DFT results

With r2SCAN meta-GGA, we obtain for an In atom (with a share of the trapped electrons; neighbours O at 2.13, 2.23, 2.25 and 2.53 Å; nearest metal In at 2.96 Å; 1.79 Å from the defect) at an O vacancy (charge 0; the missing O was bonded to 4 In; nearest metals In at 1.8 Å, In at 2.1 Å, In at 2.2 Å, In at 2.8 Å and In at 3.5 Å) in amorphous indium gallium zinc oxide with an atomic ratio of In:Ga:Zn = 4:1:1 (remark: such values missed their lab check, which had only other elements; a learned potential made the glass; includes a lasting rearrangement of the glass; the sign means little, as η is near 1) a ¹¹⁵In nuclear quadrupole coupling constant (C_Q) of 274 MHz and a quadrupole asymmetry parameter η of 0.91.